DFT results

interstitial C near the interface of SiO2 on the polar faces of 4H-SiC, 4.2 Å into the 4H-SiC from interface 1, the Si face, (0001), of 4H-SiC against SiO2, bonded to 1 C + 2 Si at charge +2, bonded to 1 C + 3 Si at charge -2 by DFT-HSE06 (remark: one site in one model; shallow levels aren't counted; a lower state of another sort isn't counted; its depth differs with its charge) → most stable defect charge state at the valence-band edge of 4H-SiC 2 e, most stable charge state when EF lies at the CBM of 4H-SiC -1 e